DFT results

tetragonal BaSrZn2F8 in I-4 by r2SCAN shifted to the HSE06 gap -> absorption threshold for vertical transitions at α = 1 μm⁻¹ 7.70 eV, calculated absorption onset relative to the band gap 0.27 eV, absorption threshold for vertical transitions at α = 10 μm⁻¹ 8.55 eV, absorption coefficient at 589 nm from direct transitions 0.00 per μm, η_max of an ideal 0.5 μm thick solar cell (direct transitions only) 0.0 %
triclinic C14H9F3N4O in P-1 by r2SCAN+rVV10 shifted to the HSE06 gap -> absorption threshold for vertical transitions at α = 1 μm⁻¹ 3.50 eV, calculated absorption onset relative to the band gap 0.14 eV, absorption threshold for vertical transitions at α = 10 μm⁻¹ 3.55 eV, absorption coefficient at 589 nm from direct transitions 0.00 per μm, η_max of an ideal 0.5 μm thick solar cell (direct transitions only) 1.2 %
Na5Nd4Ge4O16F in I-4 by r2SCAN shifted to the HSE06 gap (remark: 4f levels left out) -> absorption threshold for vertical transitions at α = 1 μm⁻¹ 5.79 eV, calculated absorption onset relative to the band gap 0.17 eV, absorption threshold for vertical transitions at α = 10 μm⁻¹ 6.57 eV, absorption coefficient at 589 nm from direct transitions 0.00 per μm, η_max of an ideal 0.5 μm thick solar cell (direct transitions only) 0.0 %
triclinic C6H15Cl3N3P3 in P-1 by r2SCAN+rVV10 shifted to the HSE06 gap -> absorption threshold for vertical transitions at α = 1 μm⁻¹ 4.18 eV, calculated absorption onset relative to the band gap 0.00 eV, absorption threshold for vertical transitions at α = 10 μm⁻¹ 4.22 eV, absorption coefficient at 589 nm from direct transitions 0.00 per μm, η_max of an ideal 0.5 μm thick solar cell (direct transitions only) 0.0 %
hexagonal Ba7Cl2F12 in P-6 by r2SCAN shifted to the HSE06 gap -> absorption threshold for vertical transitions at α = 1 μm⁻¹ 7.92 eV, calculated absorption onset relative to the band gap 0.32 eV, absorption threshold for vertical transitions at α = 10 μm⁻¹ 8.69 eV, absorption coefficient at 589 nm from direct transitions 0.00 per μm, η_max of an ideal 0.5 μm thick solar cell (direct transitions only) 0.0 %
tetragonal Na2Al(OH)4Cl in P4/nmm by r2SCAN shifted to the HSE06 gap -> absorption threshold for vertical transitions at α = 1 μm⁻¹ 6.97 eV, calculated absorption onset relative to the band gap 0.48 eV, absorption threshold for vertical transitions at α = 10 μm⁻¹ 7.41 eV, absorption coefficient at 589 nm from direct transitions 0.00 per μm, η_max of an ideal 0.5 μm thick solar cell (direct transitions only) 0.0 %
KCmSiS4 in P21 by r2SCAN+rVV10 shifted to the HSE06 gap -> absorption threshold for vertical transitions at α = 1 μm⁻¹ 3.88 eV, calculated absorption onset relative to the band gap 0.08 eV, absorption threshold for vertical transitions at α = 10 μm⁻¹ 4.16 eV, absorption coefficient at 589 nm from direct transitions 0.00 per μm, η_max of an ideal 0.5 μm thick solar cell (direct transitions only) 0.1 %
chiolite-type Na5Fe3F14 in P4/mnc by r2SCAN+U shifted to the HSE06 gap -> absorption threshold for vertical transitions at α = 1 μm⁻¹ 4.96 eV, calculated absorption onset relative to the band gap 0.19 eV, absorption threshold for vertical transitions at α = 10 μm⁻¹ 6.14 eV, absorption coefficient at 589 nm from direct transitions 0.00 per μm, η_max of an ideal 0.5 μm thick solar cell (direct transitions only) 0.0 %